Simulation summary

[optB88-vdW//rev-vdW-DF2] reaction Ir(EtCp)(chd)* → Ir(cyclo[C(CHCH3)CHCHCHCH])(chd)* + H* on Ir(211) precovered with 7.7 CO per nm², 1.82 nm² cell, chd: 1,3-cyclohexadiene (remark: the same calculation in rev-vdW-DF2 missed its lab check on clean surfaces' barriers; the barrier may be far too high, as the path may not begin at the reactant's lowest pose): energy of the transition state relative to the gas-phase reactant = -0.69 eV
[rev-vdW-DF2] reaction Ru(acac)2(CO)2* → Ru(acac)2(CO)* + CO* on Ru(10-15) precovered with 1.2 acac per nm², 1.69 nm² cell, acac: acetylacetonate (remark: this method missed its lab check on clean surfaces' barriers; any barrier to entering the layer is left out): energy of the transition state relative to the gas-phase reactant = -2.48 eV
[RPBE//rev-vdW-DF2] surface reaction HCOOH_ads → HCOO_ads + H_ads on Mo(110) with 10.7 × 10¹⁴ cm⁻² of preadsorbed CO, 1.12 nm² cell (remark: any barrier to entering the layer is left out): energy of the transition state relative to the gas-phase reactant = 1.68 eV